When the reaction CH4* → CH3* + H* on Sc/Si-terminated ScSi(010) (axes c < a < b) is calculated with harmonic transition-state theory on RPBE//rev-vdW-DF2, the log10 of the forward rate constant in s⁻¹ (200 °C) is 0.1, the log10 of the forward rate constant in s⁻¹ (300 °C) is 2.2, the log10 of the forward rate constant in s⁻¹ (400 °C) is 3.7, the log10 of the backward rate constant in s⁻¹ (300 °C, per site at unit coverages) is 3.3 and the log10 of the reaction probability per collision from the gas (300 °C) is -11.9.